Simulation summary

PdInSb (P4/nmm) by rSCAN => density of states within about 0.2 eV of the Fermi level 0.402 states/eV per atom
LiTiNO (P-6m2), at the lattice parameters of LiHfNO by r2SCAN50 => computed band gap 4.17 eV
CdHf3N4 (Pm-3m) by r2SCAN meta-GGA => energy of formation -1.42 eV per atom
NbMoCN (R3m), under 5 GPa by DFT (PBEsol) => volume 10.4 Å³ per atom
Mg2CaBN3 (P63/mmc), (0001) biaxial strain, ε = -0.5% by r2SCAN meta-GGA => lowest optical phonon at the zone centre (negative if imaginary) 45.78 cm⁻¹
sodium aurate (NaAuO2) (Cmcm) by PBE0 => computed band gap 3.70 eV
tellurium(IV) oxide (TeO2) (Pmc21) by r2SCAN+D3(BJ) => lowest optical phonon at the zone centre (negative if imaginary) -39.19 cm⁻¹
Cd3Zn2S4Te (R3m) by r2SCAN meta-GGA (remark: doubtful) => lattice thermal conductivity along the c axis at 300 K 4.369 W/(m K)